## antiferrodistortive strontium titanium oxide, Na$_{Sr}$–Sc$_{Ti}$, charge -1, spin 1/2, about C1 symmetry, nucleus: Na with 9 O at 2.52 to 2.89 Å, part of the defect, 2.74 Å from the atom with the most spin
DD-PBE0 on HSE06 geometries results
remark: this charge is never the stable one; some of the distortion may be the host's own; the isotropic part lacks core polarization
isotropic ²³Na hyperfine coupling a: -4.42 MHz
axial ²³Na hyperfine coupling b (A∥ = a + 2b): 0.65 MHz

## a shorted capacitor of polar (Pca21) Hf0.5Zr0.5O2 (001) between Ti-ended TiN(111) electrodes, 8 cation planes thick, ordered alloy, rock-salt TiN strained to fit the film, single domain, polarization counted from cubic fluorite, with Ge in place of all the outermost cations at its top interface, polarized away from the top interface, at the interface that the polarization points toward
r²SCAN+rVV10 results
remark: not checked against measurements; an interface reacted; the film became distorted at an interface; the film reconstructed here
areal density of contacts from the film's O to the electrode's Ti: 22.7 per nm²
shortest length of contacts from the film's O to the electrode's Ti: 2.08 Å
mean length of contacts from the film's O to the electrode's Ti: 2.18 Å
areal density of contacts from the film's Hf to the electrode's Ti: 12.6 per nm²
shortest length of contacts from the film's Hf to the electrode's Ti: 2.88 Å
mean length of contacts from the film's Hf to the electrode's Ti: 3.29 Å

## C on Si's site with added H near the interface of Si4O5N2 on Si(001), 3.5 Å into the Si from interface 1
r²SCAN results
remark: one site in one model; not checked against measurements
binding energy (positive if bound) relative to interstitial H 5.5 Å into the Si (Fermi level at the VBM of Si): 0.88 eV
binding energy (positive if bound) relative to interstitial H 5.5 Å into the Si (Fermi level at mid-gap of Si): 1.26 eV
binding energy (positive if bound) relative to interstitial H 5.5 Å into the Si (Fermi level at the CBM of Si): 1.32 eV

## gaseous ReO2Cl, name: chlorodioxorhenium
binary-encounter-Bethe (BEB) theory on G0W0 levels//ωB97X-D3(BJ) results
remark: not checked against measurements
total electron-impact ionization cross section at 70 eV: 10.6 Å²
total electron-impact ionization cross section at 100 eV: 10.6 Å²
total electron-impact ionization cross section at 200 eV: 8.80 Å²
total electron-impact ionization cross section at 500 eV: 5.36 Å²
total electron-impact ionization cross section at 1000 eV: 3.30 Å²

## metathesis reaction WH$_{2}$F$_{4}$ + SiH$_{4}$ → WH$_{3}$F$_{3}$ + SiH$_{3}$F in the gas phase
transition-state theory with Eckart tunneling on ωB97M-V//ωB97X-D3(BJ) results
remark: not checked against measurements; a structure keeps a stray imaginary mode
log10 of the reaction probability per collision (100 °C, high-pressure limit): -6.2
log10 of the reaction probability per collision (200 °C, high-pressure limit): -5.7
log10 of the reaction probability per collision (300 °C, high-pressure limit): -5.4
log10 of the reaction probability per collision (400 °C, high-pressure limit): -5.2

## the reaction IrCl(CO)3* + Zn* → Ir(CO)3* + ZnCl* on Ir(111) precovered with 15.5 Zn per nm², 1.03 nm² cell
harmonic transition-state theory on optB88-vdW//rev-vdW-DF2 results
remark: the same calculation in rev-vdW-DF2 missed its lab check on clean surfaces' barriers; it may split as it lands; the barrier may be too low, as DFT didn't follow the whole path; DFT didn't follow the whole path; may be too fast, as any rise to the separated fragments isn't counted
log10 of the forward rate constant in s⁻¹ (200 °C, per site at unit coverages): 11.1
log10 of the forward rate constant in s⁻¹ (300 °C, per site at unit coverages): 11.3
log10 of the forward rate constant in s⁻¹ (400 °C, per site at unit coverages): 11.4

## pristine Ge(100) in the p(2×2) buckled-dimer reconstruction after an uptake of 1.6 HCl nm⁻², recoil ejection of H from the surface, H bonded to 1 surface Ge atom and 0.51 Å lower than the highest atom, initial velocity along the outward normal, 1.28 nm² supercell, T = 0 K
r²SCAN+rVV10 on r²SCAN geometries results
remark: the same calculation in r2SCAN missed its lab check on differences between elements' cohesive energies
frozen-atom removal energy (to take neutral H far away with every atom frozen): 3.16 eV

## Ga/h-BN free-standing monolayer with a pentagon-heptagon grain boundary, tilt angle 21.8°, homoelemental N-N bonds (one Ga atom)
r²SCAN+rVV10 results
remark: this method missed its lab check
binding energy (at its deepest site, against the free atom, positive if bound): 0.95 eV
energy relative to the free atom (at the transition state for passing through): 1.64 eV
energy relative to bulk Ga (at its deepest site): 2.08 eV
energy relative to bulk Ga (at the transition state for passing through): 4.67 eV
energy relative to an adatom on the pristine sheet (at its deepest site): -0.63 eV
energy relative to an adatom on the pristine sheet (at the transition state for passing through): 1.96 eV

## A-lanthanum(III) oxide, point defect Zr$_{La}$, charge 0, spin 1/2, about Cs symmetry, nucleus: La with 7 O at 2.32 to 2.79 Å, 3.72 Å from the atom with the most spin
r²SCAN on HSE06 geometries results
remark: hardly checked against measurements for such a metal; this charge is never the stable one; the isotropic part lacks core polarization
isotropic ¹³⁹La hyperfine coupling a: 44.0 MHz
axial ¹³⁹La hyperfine coupling b (A∥ = a + 2b): -0.84 MHz

## 4H-silicon carbide, Be$_{Si}$–O$_{i}$, 4H polytype, charge 0, on the Si site with 4 C at 1.89 to 1.90 Å, atom: C with 1 O at 1.58 Å and 3 Si at 1.86 to 2.00 Å, 1.6 Å from the defect
PBEsol ΔSCF on r²SCAN geometries results
remark: such values missed their lab check
core-level C 1s binding-energy shift (relative to the same site in the perfect crystal): 1.80 eV
core-level C 1s binding-energy shift (relative to the mean over C's sites in the perfect crystal): 1.82 eV

## gaseous ReOCl3, name: trichlorooxorhenium
G0W0@ωB97X-D3(BJ)//ωB97X-D3(BJ) results
remark: not checked against measurements
binding energy of occupied level 7 (counted from the highest, with levels of like energy grouped): 13.8 eV
binding energy of occupied level 8 (counted from the highest, with levels of like energy grouped): 14.6 eV
binding energy of occupied level 9 (counted from the highest, with levels of like energy grouped): 14.6 eV
binding energy of occupied level 10 (counted from the highest, with levels of like energy grouped): 14.9 eV
binding energy of occupied level 11 (counted from the highest, with levels of like energy grouped): 15.1 eV
binding energy of occupied level 12 (counted from the highest, with levels of like energy grouped): 15.4 eV

## zinc-blende InP (F-43m), Mg on In's site next to a vacancy of P, charge +2, atom: Mg with 3 P at 2.44 Å, part of the defect
HSE06 ΔSCF on r²SCAN geometries results
remark: such values missed their lab check, which had only other elements; one k-point can split like atoms by about 0.3 eV; the frozen core may make Mg's shifts 10 to 20% too large
core-level Mg 2p binding-energy shift (relative to Mg on In's site at charge -1): 1.37 eV

## otherwise clean GaN(10-10), reaction NH3(g) + C2H5* → NH2* + C2H6(g) (exchange with a surface group; the molecule's H atom bonds to the surface group's C atom, and the rest of the molecule stays on the surface) at a surface Ga atom, a neighbouring N bears H, 1.32 nm² cell
r²SCAN+rVV10 results
remark: not checked against measurements
adsorption energy before reaction (negative if bound): -1.69 eV
reaction energy (from the separated reactants to the separated products): -0.45 eV
reaction energy (from the separated reactants to the adsorbed products, before desorption): -0.29 eV

## OH-terminated α-cristobalite SiO$_{2}$(101) with 4.9 single Si-OH groups per nm², band of the Si-O stretch of OH bonded to Si (mixed with the bend of OH bonded to Si; motion of the slab's own bonds; the lower in wavenumber of 2 such; one mode per cell) at the reacting site before the step Zr-O-H* + Hf(NMe2)4 → Zr-O-Hf(NMe2)3* + HNMe2 (earlier: ZrCl4 binds at O-H and loses Cl as HCl, then H2O replaces the grafted group's Cl with OH, releasing HCl (three times)), supercell cross-section 1.6 nm²
r²SCAN+rVV10 results
mean length of the stretching bonds: 1.614 Å
Cartesian force constant between the bond's two atoms (along the bond): 28.0 eV/Å²
share of the named motion in the band: 47 %

## CH$_{3}$CH$_{2}$OH* → CH$_{3}$CHOH* + H* on Cp-precovered Mo(110) (2.3 Cp/nm²), cell cross-section 1.75 nm^2
harmonic transition-state theory on r²SCAN+rVV10//rev-vdW-DF2 results
remark: the same calculation in rev-vdW-DF2 missed its lab check on clean surfaces' barriers; any barrier to entering the layer is left out
log10 of the reaction probability per collision from the gas (300 °C, if the layer doesn't block it): -3.2

## zinc-blende gallium(III) arsenide (F$\bar{4}$3m), B$_{Ga}$–v$_{Ga}$, net charge 0, electron spin 3/2, roughly Cs local symmetry
PBEsol on HSE06 geometries results
remark: the ground state is unsure; not a gapped ground state in this method
net spin on all the As atoms: 2.48 electrons
net spin on all the B atoms: 0.02 electrons
net spin on all the Ga atoms: 0.50 electrons